Relaxed structures from a DFT study of the aqueous cleavage of the Si-H bond of Si(SiH3)F2-H (a cluster model of silicon) by HF; 3 further explicit waters

They can include metastable forms and fragments. Learned potentials proposed many of the starting structures.

The products' complex (3 F, 11 H, 3 O and 2 Si atoms, singlet), relaxed in B3LYP-D4 in a continuum of water:
19
pbc="F F F"
F -1.52 -1.961 1.485
Si -1.497 -0.686 0.409
F -1.037 0.405 1.523
Si -0.044 -1.707 -1.114
H 1.539 -1.239 3.112
F -3.111 -0.689 0.204
O 2.369 0.533 0.566
O 0.647 2.266 -0.905
O -1.591 0.875 -0.882
H 0.951 -2.537 -0.392
H 0.649 -0.732 -1.988
H -0.88 -2.599 -1.963
H 1.009 2.428 -1.792
H 1.75 1.132 0.101
H 1.46 -1.721 2.527
H 0.567 3.146 -0.501
H 1.854 0.157 1.296
H -0.768 1.452 -0.927
H -2.347 1.476 -0.759
